Calculated properties

Mn$_{4}$Rh$_{4}$BiSb$_{3}$ (P-43m) / PET-OMat-S (machine-learned potential) / wavenumber of the lowest-lying optical phonon at the Brillouin zone centre (negative if imaginary): 79.08 cm⁻¹
In$_{4}$P$_{3}$N (Cm) / SevenNet-0 (machine-learned potential) / wavenumber of the lowest-lying optical phonon at the Brillouin zone centre (negative if imaginary): 53.84 cm⁻¹
La3RuZn2 (P4/mmm) / DFT-PBEsol / wavenumber of the lowest-lying optical phonon at the Brillouin zone centre (negative if imaginary): 42.83 cm⁻¹
HfZr$_{2}$Pt$_{3}$Sn$_{3}$ (Amm2), keeping the HfZr$_{2}$Pt$_{3}$Zn$_{3}$ lattice / PET-OMAD-S (machine-learned potential) / wavenumber of the lowest-lying optical phonon at the Brillouin zone centre (negative if imaginary): 70.25 cm⁻¹
TaZnGaSi (I-4m2) / MACE-MPA-0 (machine-learned potential) / wavenumber of the lowest-lying optical phonon at the Brillouin zone centre (negative if imaginary): 87.07 cm⁻¹
ordered BeTe$_{0.75}$Se$_{0.25}$ (Amm2), (010)-plane biaxial strain: +3%, cell clamped out of plane / GFN1-xTB (tight binding) / wavenumber of the lowest-lying optical phonon at the Brillouin zone centre (negative if imaginary): 49.63 cm⁻¹
TiZn2Si (P4/mmm), -1% biaxial strain in the (001) plane / DFT (LDA) / wavenumber of the lowest-lying optical phonon at the Brillouin zone centre (negative if imaginary): 160.0 cm⁻¹
A-type yttrium oxide (P-3m1), [0001], [11-20] shear strain component = +1.8% / DFT-r2SCAN / wavenumber of the lowest-lying optical phonon at the Brillouin zone centre (negative if imaginary): 140.1 cm⁻¹ / mean high-frequency relative permittivity: 4.112 / polarization-averaged long-wavelength refractive index: 2.028; vs lab value: unstrained Y2O3 (Ia-3): electronic permittivity 3.7 (from n squared); unstrained Y2O3 (cubic, Ia-3): refractive index 1.93 (at 589 nm)
Cu3Ni4Ge2 (P-3m1) / DFT-r2SCAN / wavenumber of the lowest-lying optical phonon at the Brillouin zone centre (negative if imaginary): 84.99 cm⁻¹
KNa$_{2}$Au$_{3}$P$_{2}$ (R-3m), [1-100], [0001] shear strain component = +1.5% / DFT-HSE06 / wavenumber of the lowest-lying optical phonon at the Brillouin zone centre (negative if imaginary): 31.76 cm⁻¹
Pb$_{3}$MgSnTe$_{5}$ (R3m) / DFT-r2SCAN / wavenumber of the lowest-lying optical phonon at the Brillouin zone centre (negative if imaginary): 30.56 cm⁻¹
ordered Rb$_{0.5}$K$_{2.5}$P (P3m1), biaxial ε$_{∥}$ = -0.75%, (0001) plane / DFT-HSE06 / wavenumber of the lowest-lying optical phonon at the Brillouin zone centre (negative if imaginary): 52.45 cm⁻¹
InGa3PSb3 (P3m1), -3% uniaxial strain along [1-100] / DFT-r2SCAN / wavenumber of the lowest-lying optical phonon at the Brillouin zone centre (negative if imaginary): 32.28 cm⁻¹
InGeTe$_{2}$ (R-3m), (0001)-plane biaxial strain: +3%, cell clamped out of plane / DFT-PBEsol / wavenumber of the lowest-lying optical phonon at the Brillouin zone centre (negative if imaginary): 33.32 cm⁻¹
InGaBP3 (P63mc), -3% biaxial strain in the (0001) plane / DFT-PBEsol / wavenumber of the lowest-lying optical phonon at the Brillouin zone centre (negative if imaginary): 35.96 cm⁻¹
In$_{4}$NP$_{2}$As (R3m) / DFT-HSE06 / wavenumber of the lowest-lying optical phonon at the Brillouin zone centre (negative if imaginary): 38.96 cm⁻¹